1. coherent Si0.5Ge0.5/Si(001) heterostructure with Si0.5Ge0.5 strained to the substrate, Ge atom (bonded to 3 Si at 2.42 to 2.49 Å; 2.0 Å from the defect's centre; 0.8 Å into the Si0.5Ge0.5 from the interface) at a Si vacancy (charge -1; spin moment 1 μB; 2.1 Å into the Si0.5Ge0.5 from the interface) in a stack: r2SCAN ΔSCF on HSE06 geometries (remark: atoms' shifts narrowly missed their lab check; one small model of the interface; the mean of any spin-split line) Ge 2p core-level shift (CLS) from the mean binding energy inside the Si0.5Ge0.5 in the absence of the defect -0.90 eV
2. cubic diamond (carbon), complex formed by substitutional Ge and substitutional Mg, charge 0, atom: Ge with 6 C at 1.86 to 2.33 Å and 1 Mg at 2.22 Å, part of the defect: r2SCAN ΔSCF (remark: such values missed their lab check; one k-point can split like atoms by about 0.3 eV) Ge 2p BE shift referenced to the germanium-on-carbon defect with charge 0 -0.14 eV, initial-state component of the Ge 2p XPS chemical shift, referenced to germanium substituting for carbon in the 0 charge state -0.11 eV, core-hole screening contribution to the Ge 2p binding-energy shift with respect to substitutional Ge_C with charge 0 -0.03 eV
3. Al2O3/Ge(001) interface, Ge atom (bonded to 1 N at 1.92 Å and 3 Ge at 2.49 to 2.57 Å; bonded to the added N; 1.8 Å into the Ge from the interface) at a Ge dangling bond (backed by three Ge) with N in place of the Ge (charge -2; 1.2 Å into the Ge from the interface) in a stack: PBEsol ΔSCF on HSE06 geometries (remark: atoms' shifts narrowly missed their lab check; one small model of the interface) binding-energy shift of the Ge 2p photoemission line from its mean position in the defect-free Ge interior -0.29 eV, initial-state contribution to the Ge 2p core-level shift relative to the mean line position inside the defect-free Ge -0.19 eV, core-hole relaxation contribution to the Ge 2p photoelectron binding-energy shift, with zero at the mean line inside the defect-free germanium -0.10 eV
4. α-quartz germanium(IV) oxide in P3_121, Hf-on-Ge substitution, charge 0, atom: Ge with 4 O at 1.73 to 1.76 Å, 3.3 Å from the defect: PBEsol ΔSCF on r2SCAN geometries (remark: such values missed their lab check) Ge 2p core-level binding energy shift from the defect-free crystal -0.18 eV